DFT results

We ran r2SCAN meta-GGA on CaMg₂MnSe₄ (Fmmm, No. 69) and found that its lattice constant a is 7.961 Å, its lattice constant b is 7.962 Å and its lattice constant c is 11.05 Å.
When a neutral missing Ni atom in Ni₃Al (P6₃/mmc, No. 194) (24-site supercell) is calculated with HSE06 hybrid DFT (remark: doubtful), the net spin moment of the cell is 6.263 μB.